First-principles data

## VRh₂Pt (P4/mmm)
r2SCAN results
Vzz at the Pt nucleus: -4.64 ×10²¹ V/m²
asymmetry parameter of the electric field gradient at Pt: 0.00

## AuRhBr₄ (C2/c)
r2SCAN+rVV10 results
Vzz at the Au nucleus: -36.6 ×10²¹ V/m²
asymmetry parameter of the electric field gradient at Au: 0.04
Au NQCC (absolute value): 484 MHz
highest pure quadrupole resonance frequency of gold: 242 MHz

## Ag₃AuSn₆ (P2₁/c)
r2SCAN results
Vzz at the Au nucleus: 5.32 ×10²¹ V/m²
asymmetry parameter of the electric field gradient at Au: 0.55
Au NQCC (absolute value): 70.4 MHz
highest pure quadrupole resonance frequency of gold: 36.9 MHz

## MgIr2Al (P4/mmm)
r2SCAN results
Vzz at the Ir nucleus: 2.34 ×10²¹ V/m²
asymmetry parameter of the electric field gradient at Ir: 0.00

## La₄PtGa₃ (Pmm2)
r2SCAN results
Vzz at the Pt nucleus: -28.1 ×10²¹ V/m²
asymmetry parameter of the electric field gradient at Pt: 0.37

## CsOsIrP₂ (I4̄m2)
r2SCAN results
Vzz at the Os nucleus: 17.8 ×10²¹ V/m²
asymmetry parameter of the electric field gradient at Os: 0.00

## Y₂NiIrZn (Imm2)
r2SCAN results
Vzz at the Ir nucleus: -28.1 ×10²¹ V/m²
asymmetry parameter of the electric field gradient at Ir: 0.90
Ir NQCC (absolute value): 555 MHz
highest pure quadrupole resonance frequency of iridium: 313 MHz

## ScIr2Ga2 (P4/mbm)
r2SCAN results
Vzz at the Ir nucleus: -18.4 ×10²¹ V/m²
asymmetry parameter of the electric field gradient at Ir: 0.24

## Ta₈Nb₂Au (C2/m)
r2SCAN results
Vzz at the Au nucleus: 24.2 ×10²¹ V/m²
asymmetry parameter of the electric field gradient at Au: 0.16

## Ba₃Ag₃Au₂ (Cmcm)
r2SCAN results
Vzz at the Au nucleus: 22.9 ×10²¹ V/m²
asymmetry parameter of the electric field gradient at Au: 0.16
Au NQCC (absolute value): 302 MHz
highest pure quadrupole resonance frequency of gold: 152 MHz

## AcMg₂Au (Cmcm)
r2SCAN results
Vzz at the Au nucleus: 26.8 ×10²¹ V/m²
asymmetry parameter of the electric field gradient at Au: 0.18
Au NQCC (absolute value): 354 MHz
highest pure quadrupole resonance frequency of gold: 178 MHz

## RbNiIrCl₆ (P312)
r2SCAN+U+rVV10 results
Vzz at the Ir nucleus: 1.80 ×10²¹ V/m²
asymmetry parameter of the electric field gradient at Ir: 0.00
Ir NQCC (absolute value): 35.5 MHz
highest pure quadrupole resonance frequency of iridium: 17.8 MHz